- orthorhombic magnesium tellurite molybdate (#18): r2SCAN+rVV10 energy gain upon hole self-trapping 0.55 eV, STH level depth 1.45 eV
- AlWO4F (C2/c): DFT-r2SCAN energy gain upon hole self-trapping 0.50 eV, STH level depth 1.54 eV
- triclinic Cs2CuAlCl6 (#2): DFT-r2SCAN energy gain upon hole self-trapping 1.19 eV, STH level depth 2.16 eV
- monoclinic GeSiO4 (#15): DFT-r2SCAN energy gain upon hole self-trapping 0.70 eV, STH level depth 2.09 eV
- Lu8Si4O19(O2) (P1): DFT-r2SCAN energy gain upon hole self-trapping 1.34 eV, STH level depth 3.01 eV, STH level depth on oxygen 3.01 eV
- rhombohedral strontium hexafluorogermanate (#148): DFT-r2SCAN energy gain upon hole self-trapping 1.60 eV, STH level depth 4.22 eV
- K2NiF4-type calcium orthosilicate: DFT-r2SCAN energy gain upon hole self-trapping 0.42 eV, STH level depth 1.45 eV
- orthorhombic LaAs3O9 (#20): DFT-r2SCAN energy gain upon hole self-trapping 1.08 eV, STH level depth 2.80 eV